Computed values

[r2SCAN meta-GGA] TaN (P6̄m2, #187), WC structure, sheared on the (0001) plane in the [11̄00] direction with 8 GPa superimposed hydrostatic pressure, other stresses relaxed, stress and strain measured from the pressurized state: interatomic distance of the most elongated Ta-N neighbor pair at 0% applied shear strain = 2.210 angstrom, interatomic distance of the most elongated Ta-N neighbor pair at 1.4% applied shear strain = 2.226 angstrom, interatomic distance of the most elongated Ta-N neighbor pair at 3.5% applied shear strain = 2.252 angstrom, interatomic distance of the most elongated Ta-N neighbor pair at 7% applied shear strain = 2.300 angstrom, interatomic distance of the most elongated Ta-N neighbor pair at 10.5% applied shear strain = 2.362 angstrom, interatomic distance of the most elongated Ta-N neighbor pair at 14% applied shear strain = 2.451 angstrom